Simulation summary

Compound	Symmetry	System	Theory	Mean κ_L at 300 K (BTE, PBEsol) [W/m-K]	Smallest eigenvalue of κ_lat (PBEsol, phonon BTE, T = 300 K) [W/m-K]	PBEsol-BTE phonon thermal conductivity anisotropy factor (maximum/minimum) at T = 300 K	Mean relative phonon linewidth at 300 K (BTE, PBEsol) [%]	Fraction of lattice thermal conductivity due to wave-like tunneling at 300 K from the Boltzmann transport equation with PBEsol [%]	experimental value
phenacite (Be2SiO4)	-	temperature: 300	Boltzmann equation in PBEsol	54.04	45.20	1.59	0.34	1.59	-
Ba4Zn4Sn19	I-43m, No. 217	temperature: 300	Boltzmann equation in PBEsol	0.44	0.44	1.00	2.94	29.97	-
spinel MgCo2O4	-	temperature: 300	Boltzmann equation in PBEsol	50.95	50.95	1.00	0.48	2.07	-
zinc-blende CdSe	-	temperature: 300	Boltzmann equation in PBEsol	8.59	8.59	1.00	2.64	1.60	CdSe (wurtzite, P63mc): thermal conductivity 0.09 W/(cm K), or 9 W/(m K) (300 K)